{"compound": "Yb on AlAs(001)", "method": "r2SCAN with HSE06 band edges", "remark": "this method failed a lab check: a barrier's change between two contacts on one III–V crystal; this method failed a lab check: a barrier's change between two nitrides or other such compounds on Si or Ge", "n-type Schottky barrier height [eV]": 0.07, "p-type Schottky barrier height [eV]": 1.93}
{"compound": "interface between TiH₂ and GaN (0001)", "method": "r2SCAN with HSE06 band edges", "remark": "this method failed its lab check", "n-type Schottky barrier height [eV]": 1.87, "p-type Schottky barrier height [eV]": 1.29}
{"compound": "interface between CoSi₂ and BeTe (110)", "method": "r2SCAN with HSE06 band edges", "remark": "this method failed a lab check: a barrier's change between two contacts on one III–V crystal; this method failed a lab check: a barrier's change between two nitrides or other such compounds on Si or Ge", "n-type Schottky barrier height [eV]": 1.74, "p-type Schottky barrier height [eV]": 0.67}
{"compound": "ML SnSe/Co (0001) interface", "method": "r2SCAN+rVV10 with HSE06 band edges", "remark": "the sheet didn't stay whole; this method failed a lab check: a barrier's change between two contacts, against spectra", "n-type Schottky barrier height [eV]": 0.702, "p-type Schottky barrier height [eV]": 0.843}
{"compound": "4H-SiC–Al₀.₉Ba₀.₁O₁.₀₅N₀.₂₆ interface", "method": "r2SCAN with hybrid band edges", "remark": "a learned potential made the glass; this method failed a lab check: barrier for electrons", "conduction-band offset ΔEc (Al₀.₉Ba₀.₁O₁.₀₅N₀.₂₆ relative to 4H-SiC) [eV]": 0.718}
{"compound": "delafossite PtCoO₂ (01-12) contact to SiC (110) [F-43m]", "method": "r2SCAN+rVV10 with HSE06 band edges", "remark": "this method failed a lab check: a barrier's change between two metals on one substrate", "n-type Schottky barrier height [eV]": 0.58, "p-type Schottky barrier height [eV]": 1.64}
{"compound": "interface between RuZn₃ and GaN (0001)", "method": "r2SCAN with HSE06 band edges", "remark": "this method failed its lab check", "n-type Schottky barrier height [eV]": 1.40, "p-type Schottky barrier height [eV]": 1.75}
{"compound": "GaN–HfₓZr₁₋ₓO₂ (x = 0.6) interface", "method": "r2SCAN with hybrid band edges", "remark": "a learned potential made the glass; this method failed a lab check: barrier for electrons", "conduction-band offset ΔEc (Hf₀.₆Zr₀.₄O₂ relative to GaN) [eV]": 1.455}
{"compound": "interface between TaN and InGaP₂ (001)", "method": "r2SCAN with HSE06 band edges", "remark": "this method failed a lab check: a barrier's change between two contacts on one III–V crystal; this method failed a lab check: a barrier's change between two nitrides or other such compounds on Si or Ge", "n-type Schottky barrier height [eV]": 0.89, "p-type Schottky barrier height [eV]": 0.85}
{"compound": "amorphous LuScO3 on GaN", "method": "r2SCAN with hybrid band edges", "remark": "a learned potential made the glass; this method failed a lab check: barrier for electrons", "conduction-band offset ΔEc (LuScO₃ relative to GaN) [eV]": 1.754}
{"compound": "interface between Ni₂Si and Si (111), with Au segregation", "method": "r2SCAN with HSE06 band edges", "remark": "this method failed its lab check", "n-type Schottky barrier height [eV]": 0.58, "p-type Schottky barrier height [eV]": 0.54}
{"compound": "ScRe2 on ZnO(10-10)", "method": "r2SCAN with HSE06 band edges", "remark": "this method failed its lab check", "n-type Schottky barrier height [eV]": -0.15, "p-type Schottky barrier height [eV]": 2.65}
{"compound": "interface between VB₂ and InGaP₂ (001)", "method": "r2SCAN with HSE06 band edges", "remark": "this method failed its lab check", "n-type Schottky barrier height [eV]": 0.76, "p-type Schottky barrier height [eV]": 0.98}
{"compound": "interface between PtCoO₂ and Si (110)", "method": "r2SCAN with HSE06 band edges", "remark": "this method failed its lab check", "n-type Schottky barrier height [eV]": 0.04, "p-type Schottky barrier height [eV]": 1.08}
{"compound": "Sb (0001)/PbWO₄ (101)", "method": "r2SCAN+rVV10 with HSE06 band edges", "n-type Schottky barrier height [eV]": 2.37}
{"compound": "cubic YZn (111) contact to rhombohedral SmSI (0001)", "method": "r2SCAN+rVV10 with HSE06 band edges", "remark": "this method failed a lab check: a barrier's change between two metals on one substrate; 4f levels left out", "n-type Schottky barrier height [eV]": 0.33, "p-type Schottky barrier height [eV]": 2.85}
{"compound": "interface between ZrNi₂Ga and ZnTe (001)", "method": "r2SCAN with HSE06 band edges", "remark": "this method failed its lab check", "n-type Schottky barrier height [eV]": 0.77, "p-type Schottky barrier height [eV]": 1.19}
{"compound": "Ni (001)/BaSO₄ (100)", "method": "r2SCAN+rVV10 with HSE06 band edges", "n-type Schottky barrier height [eV]": 3.24}
{"compound": "Tl(0001) on Ta2O5(100) (B-type pentoxide structure)", "method": "r2SCAN+rVV10 with HSE06 band edges", "n-type Schottky barrier height [eV]": 0.40}
{"compound": "cubic LaPt₂ (110) contact to spinel MgSc₂S₄ (110)", "method": "r2SCAN+rVV10 with HSE06 band edges", "remark": "this method failed a lab check: a barrier's change between two metals on one substrate", "n-type Schottky barrier height [eV]": 0.47, "p-type Schottky barrier height [eV]": 2.14}
{"compound": "interface between Be and H-terminated diamond (110)", "method": "r2SCAN with HSE06 band edges", "remark": "this method failed its lab check", "n-type Schottky barrier height [eV]": 4.88, "p-type Schottky barrier height [eV]": 0.42}
{"compound": "interface between Ni₂In and 4H-SiC (0001)", "method": "r2SCAN with HSE06 band edges", "remark": "this method failed its lab check", "n-type Schottky barrier height [eV]": 1.42, "p-type Schottky barrier height [eV]": 1.72}
{"compound": "Au (111)/MgWO₄ (−111)", "method": "r2SCAN+rVV10 with HSE06 band edges", "n-type Schottky barrier height [eV]": 1.05}
{"compound": "interface between NbB₂ and H-terminated diamond (100)", "method": "r2SCAN with HSE06 band edges", "remark": "this method failed its lab check", "n-type Schottky barrier height [eV]": 4.92, "p-type Schottky barrier height [eV]": 0.38}